Computed values

formula & system & theory & remark & harmonic frequency ω [cm-1] & harmonic frequency with H replaced by D [cm-1] \\
\hline
Q³ α-cristobalite SiO$_2$(101) surface (4.9 SiOH nm⁻²) & band of the bend of OH bonded to Si (one mode per cell) at the reacting site after the step Hf-O-H* + Zr(NMe2)4 → Hf-O-Zr(NMe2)3* + HNMe2 (earlier: HfCl4 binds at O-H and loses Cl as HCl, then H2O replaces the grafted group's Cl with OH, releasing HCl (three times)), 1.6 nm² cell & r2SCAN+rVV10 & such values missed their lab check in r2SCAN+rVV10; the product may have lower forms & 1338 & 959 \\